At the r2SCAN with HSE06 band edges level, Cu on C's site in 4H-SiC (P63mc) (on the 2a site with 4 Si neighbours at a mean 1.89 Å) (remark: less sure for a partly filled d or f shell; the host's gap may be too narrow; this method missed its lab check) shows a donor level (1+/0) above Ev of 1.87 eV, a donor level (1+/0) below Ec of 1.27 eV, an acceptor level (0/1-) above Ev of 2.69 eV and an acceptor level (0/1-) below Ec of 0.45 eV.
At the HSE06 level, Rh_i in monoclinic HfO2 (net spin moment: 1 μB for charge +4, 0 μB for charge +3) (remark: an unsure charge correction; the host itself traps this carrier about as well) shows a transition level (4+/3+) above Ev of 0.20 eV and a transition level (4+/3+) below Ec of 5.52 eV.
At the r2SCAN with HSE06 band edges level, Al_i in α-Si3N4 (remark: a lower state may be missing; an unsure finite-size correction; the host's gap may be too narrow) shows a triple donor level (3+/2+) above Ev of 1.90 eV and a triple donor level (3+/2+) below Ec of 4.24 eV.